Computed values

Al₂PAs (space group R3m, #160), -2.4% (112̄0) biaxial strain by PBEsol → strain-induced change in total energy 12.76 meV per atom, average in-plane stress (tensile positive) -3.925 GPa
CuFeCoAu (space group Pmm2, #25), under biaxial strain of +1.6% in the (001) plane, other dimensions fixed by EAM (force field) → strain-induced change in total energy 6.450 meV per atom, average in-plane stress (tensile positive) 4.921 GPa
Si₂GeSn (space group P3m1, #156), +2.4% (112̄0) biaxial strain by GFN1-xTB (tight binding) → strain-induced change in total energy 9.340 meV per atom, average in-plane stress (tensile positive) 2.567 GPa
GaAlAsSb (space group R3m, #160), -0.8% (0001) biaxial strain by PET-OMat-S (machine-learned potential) → strain-induced change in total energy 1.282 meV per atom, average in-plane stress (tensile positive) -0.942 GPa
MnGa4 (space group Im-3m), +2.4% biaxial strain in the (001) plane by PET-OMat-S (machine-learned potential) → strain-induced change in total energy 9.554 meV per atom, average in-plane stress (tensile positive) 3.471 GPa
GaAl11 (space group Amm2), +1.12% shear strain between [010] and [001] by PET-MAD-S 1.6 (machine-learned potential) → strain-induced change in total energy 0.168 meV per atom, shear stress component 0.306 GPa
TiCo (space group Pm3̄m, #221), +0.75% (001) biaxial strain by PET-OMat-S (machine-learned potential) → strain-induced change in total energy 1.175 meV per atom, average in-plane stress (tensile positive) 1.852 GPa
alpha-trizinc diphosphide (space group P4₂/nmc, #137), +0.8% strain applied along the [100] axis by SevenNet-l3i5 (machine-learned potential) → strain-induced change in total energy 0.289 meV per atom, stress along the uniaxial loading direction (positive for tension) 0.603 GPa
Ag2CeAs2 (space group P-3m1), -1.5% biaxial strain in the (10-10) plane by PET-OMat-S+D3(BJ) (machine-learned potential) → strain-induced change in total energy 4.789 meV per atom, average in-plane stress (tensile positive) -2.450 GPa
zinc-blende indium(III) phosphide, +2% (001) biaxial strain by PBE → strain-induced change in total energy 5.342 meV per atom, average in-plane stress (tensile positive) 1.583 GPa
Mg₆SeTe₅ (space group Cmmm, #65), +1.6% (001) biaxial strain by r2SCAN → strain-induced change in total energy 3.929 meV per atom, average in-plane stress (tensile positive) 1.488 GPa
Ba₂TiSnO₆ (space group P4/mmm, #123), +2.4% strain along [001], no Poisson relaxation by r2SCAN → strain-induced change in total energy 6.099 meV per atom, stress along the uniaxial loading direction (positive for tension) 6.304 GPa
Li₆ZnO₄ (space group P4₂/nmc, #137), +0.5% (001) biaxial strain by PET-OMAD-S (machine-learned potential) → strain-induced change in total energy 0.278 meV per atom, average in-plane stress (tensile positive) 1.002 GPa
4H-zinc(II) sulfide, under biaxial strain of +1.6% in the (0001) plane, other dimensions fixed by Stillinger-Weber (force field) → strain-induced change in total energy 4.894 meV per atom, average in-plane stress (tensile positive) 2.393 GPa
Ga5AlN6 (space group Cm), -1.2% uniaxial strain along [010] by GFN1-xTB (tight binding) → strain-induced change in total energy 0.843 meV per atom, stress along the uniaxial loading direction (positive for tension) -1.747 GPa
Ge₉Si (space group R3m, #160), +1.5% shear, axes [11̄00] and [0001] by PBEsol → strain-induced change in total energy 0.719 meV per atom, shear stress component 0.625 GPa